First-principles data

| Crystal | Space group | Case | Theory | Result |
|---|---|---|---|---|
| NbRh | P21/m | (001) surface plane, 9.7 Å film | DFT (r2SCAN) | surface energy σ 2.26 J m⁻² |
| Ba2Se8Ti3 | C2/m | (110) surface plane, 19.8 Å film | DFT (PBEsol) | E_vac − E_CBM 3.81 eV |
| Nb4InGaC2 | P-6m2 | - | v2-sregTM | DOS within ~0.4 eV of EF 0.416 states/eV per atom |
| GaLa2Zn7 | P-4m2 | neutral V_Zn center (site 2 of 5), 30-atom cell, from the pure elements | PET-OMAD-S (machine-learned potential) | formation energy E_f 1.10 eV |